Calculated properties

Calculations on the (10-10) surface of Ni7Cu2 (P-62m) (17.6 Å film) with HSE06 yield a computed bandgap energy of 0.0 eV.
Calculations on Sr<sub>2</sub>HfSe<sub>4</sub> (P2<sub>1</sub>/m, No. 11) with PBEsol yield a computed bandgap energy of 1.9 eV.
Calculations on BaIrO<sub>5</sub> (P-1, No. 2) with HSE06 yield a computed bandgap energy of 0.0 eV.
With HSE03, we obtain for YbHg2 (P6/mmm) a computed bandgap energy of 0.0 eV.